Computed values

Formula & Symmetry & System & Theory & Remark & Result \\
\hline
α-Al2O3 & R-3c & C on Al's site next to Mg on Al's site, charge -1, spin 1/2, about C1 symmetry, nucleus: O with 1 C at 1.37 Å, 1 Mg at 2.01 Å and 2 Al at 2.08 to 2.12 Å, 1.37 Å from the atom with the most spin & r2SCAN on HSE06 geometries & in a test radical the isotropic part was over 25% off the all-electron value & Fermi contact hyperfine coupling a_iso of ¹⁷O -32.2 MHz; A_dip(¹⁷O) (A∥ = A_iso + 2A_dip) -12.3 MHz \\
interstitial H in the near-interface region of the HfO2/GaN(0001) system & - & depth 5.1 Å in GaN from interface 2 (N-polar (000-1) GaN/HfO2), q = +1: bonded to 1 N, q = -1: bonded to 3 Ga & r2SCAN meta-GGA & one site in one model; the same calculation in HSE06 missed its lab check & effective correlation energy U (negative for negative-U behavior), charge state 0 -2.25 eV \\
W substituting for Ni at the Σ3 (111)[1-10] symmetric tilt grain boundary in CsCl-type NiAl & - & 1.76 solute atoms per nm² & r2SCAN meta-GGA & - & minimum W–Al separation 2.56 angstrom; minimum W–Ni separation 2.73 angstrom; net Bader charge of the W solute atom -2.77 e; additional expansion perpendicular to the boundary plane vs. the clean boundary 0.07 angstrom \\
AlH(CH3)2 adsorbed on η2-CuAl(001) terminated by Al and Cu (axes b < c < a) & - & - & RPBE//rev-vdW-DF2 & the same calculation in rev-vdW-DF2 missed its lab check on binding energies & adsorption Gibbs free energy ΔG_ads(T, p) at T = 200 °C and p = 10 Pa, harmonic approximation 0.38 eV; adsorption Gibbs free energy ΔG_ads(T, p) at T = 300 °C and p = 10 Pa, harmonic approximation 0.66 eV; adsorption Gibbs free energy ΔG_ads(T, p) at T = 400 °C and p = 10 Pa, harmonic approximation 0.93 eV \\
second saddle point on the path by which water cleaves the Si–N bond of the SiCN model compound SiF3-N(CH3)2 in aqueous solution & - & 3 further explicit waters, in pure water, associative path; at this point: H transfer & ωB97M-V/SMD//B3LYP-D4 & a structure keeps a stray imaginary mode & Si–N(leaving group) Wiberg bond index 0.69; q_IAO(central Si) 1.96 e; intrinsic atomic orbital (IAO) charge of the departing nitrogen -0.70 e \\
dissociation of adsorbed SiH3CH3 into SiH2CH3* and H* on Si-terminated TaSi2(10-12) bearing 3.9 N(CH3)2 per nm² & - & periodic surface cell of 1.53 square nanometres & r2SCAN+rVV10//rev-vdW-DF2 & the same calculation in rev-vdW-DF2 missed its lab check on clean surfaces' barriers; an adsorbed state may be short-lived; the surface itself rearranges; the layer rearranges into a higher form than its reference, and a lower one may exist; getting through the layer probably has a higher barrier; the top lies below the separated reactants or products & activation barrier relative to the adsorbed reactant -0.06 eV \\
4H-SiC(0001), with one OH on each top Si atom & - & band of the bend of OH bonded to Hf and Si (mixed with the rock of CH3 bonded to N; the lower in wavenumber of 2 such; one mode per cell) at the reacting site after the step O-H* + Hf(NMe2)4 → O-Hf(NMe2)3* + HNMe2, 1.0 nm² cell & r2SCAN+rVV10 & an idealized termination; the product may have lower forms & band composition (share of the assigned motion) 62 % \\
five-coordinate site of GaF3(01-12) & - & ligand transfer F* + GeCl4 → Cl* + GeFCl3, which hands Cl to a top Ga atom (originally bonded to 5 F), in-plane supercell area: 2.01 nm2 & HSE06-D3(BJ)//r2SCAN+rVV10 & not checked against measurements & reactant adsorption energy before reaction (negative means binding) -0.68 eV; energy of reaction from the isolated reactants to the adsorbed products, without desorption -0.59 eV \\
the reaction Ir(hfac)(CO)2(g) + 5/2 CH3OH(g) → Ir(s) + 5/2 CHCF(g) + 2 CO2(g) + 5/2 HCHO(g) + 7/2 HF(g) & - & hfac: hexafluoroacetylacetonate & rev-vdW-DF2 & this method missed its lab check, putting depositions too far uphill & E_elec(products) − E_elec(reactants) 7.51 eV; Gibbs reaction energy at 200 °C, all gases at 1 bar each 1.78 eV; Gibbs reaction energy at 300 °C, all gases at 1 bar each 0.72 eV; Gibbs reaction energy at 400 °C, all gases at 1 bar each -0.35 eV \\
amorphous Ga2O3 & - & Ga atom (neighbours O at 1.80, 1.82, 1.83 and 1.85 Å; nearest metal Ga at 3.00 Å; 4.55 Å from the defect) at an O vacancy holding one H (charge 0; as H on metal; the missing O was bonded to 3 Ga; nearest metals Ga at 1.6 Å, Ga at 1.8 Å, Ga at 2.3 Å, Ga at 3.3 Å and Ga at 3.7 Å) & r2SCAN meta-GGA & a learned potential made the glass; this form is never the stable one in HSE06 & spin-up minus spin-down s-electron count in the atomic PAW sphere 0.006 electrons; p spin population ρp inside the atom's PAW sphere 0.005 electrons; atomic d spin population ρd within the PAW radius 0.001 electrons \\
gas-phase ion-pair formation e⁻ + VH(NHMe)3 → V(NHMe)3⁺ + H⁻ + e⁻ & - & - & ωB97M-V//ωB97X-D3(BJ) & not checked against measurements & 0 K thermochemical threshold energy 7.95 eV \\
adsorbate-free Al(111) & - & surface Al atom (bonded to 6 Al, and to F of the adsorbate; 0.3 Å above the adsorbate-free surface's top heavy atom) beside reacted SF6 (split into F3S (with no bond to the surface) and 3 × F (on Al)), θ = 0.91 nm⁻² & RPBE ΔSCF on r2SCAN+rVV10 geometries & its lab check passed, but had no case like this; other products may be lower & Al 2p3/2 binding energy (referenced to the Fermi level, calibrated to one measured line) 72.93 eV; binding energy offset of the aluminum 2p3/2 photoemission peak from the substrate's own peak 0.28 eV \\
lone calcium atom on a free-standing one-layer 1T-SnS2 membrane with one missing S atom in the top face & - & adsorbed state reached from the upper face, periodic substrate layer of 47 atoms & HSE06+rVV10 on r2SCAN+rVV10 geometries & - & HOMO energy relative to the vacuum level on the atom's side -5.57 eV; absolute LUMO level on the vacuum scale, atom side -4.20 eV \\
an O vacancy holding one H in amorphous In-Nb oxide (In:Nb = 5:1) & - & charge -1, with H bonded to Nb at 1.78 Å, and 2.44 Å from the nearest O & r2SCAN meta-GGA & a learned potential made the glass; this method's wavenumbers just missed their lab check & wavenumber of the stiffest harmonic H mode 1728 cm^-1; Bader charge of the hydrogen atom -0.44 e \\
dimerized Si(100) (2×1) with a monolayer of H, one on each dimer atom & - & O atom (in C6H14O3V; bonded to C and V; one of 2 alike) of the adsorbed product of the step Si-H* + VO(OiPr)3 → Si-VO(OiPr)2* + iPrOH, θ = 0.85 nm⁻² & PBEsol ΔSCF on r2SCAN+rVV10 geometries & its lab check passed, but had no case like this; the product may have lower forms; less sure, as electrons probably drifted into a level that the hole pulls down & binding energy Eb of the oxygen 1s level with respect to the vacuum level of the surface without adsorbates (calibrated to one measured line) 536.30 eV \\
adsorbate-free Ti(0001) & - & surface Ti atom (bonded to 9 Ti, and to Cl of the adsorbate; level with the adsorbate-free surface's top heavy atom; one of 5 alike) beside the adsorbed product of the step WCl5 → WCl4* + Cl*, θ = 0.84 nm⁻² & r2SCAN on r2SCAN+rVV10 geometries & the product may have lower forms & Bader charge on Ti in the ground state 0.25 e; q_Bader(Ti) with the core hole (hole charge included) -0.40 e; initial-state ΔBE(Ti 2p3/2) range across like atoms (max − min) 0.17 eV \\